Computed values

* m-HfO2, S–Nb complex (S_O–Nb_Hf), charge 0, spin 1/2, on the O site with 3 Hf at a mean 2.08 Å, about C1 symmetry, nucleus: S with 1 Nb at 2.31 Å and 2 Hf at 2.38 to 2.53 Å, part of the defect, 2.31 Å from the atom with the most spin: DFT-HSE06 (remark: the isotropic part lacks core polarization) principal ³³S hyperfine value (smallest in size) -2.39 MHz, principal ³³S hyperfine value (middle in size) -6.86 MHz, principal ³³S hyperfine value (largest in size) -8.62 MHz